Simulation summary

## monoclinic HfO2 (space group P2_1/c, No. 14), iron substituting for hafnium (FeHf), spin magnetic moments of 4 and 5 μB in charge states 0 and -1, respectively
DD-r2SCAN results
remark: the spin is unsure; such values missed their lab check
effective phonon energy (charge 0, along the 0/-1 configuration coordinate): 30 meV
relaxation energy (charge -1, from the geometry of charge 0): 1.14 eV
Huang Rhys factor (charge -1, from the geometry of charge 0): 30
effective phonon energy (charge -1, along the 0/-1 configuration coordinate): 32 meV
emission width at 0 K (electron capture at charge 0): 0.57 eV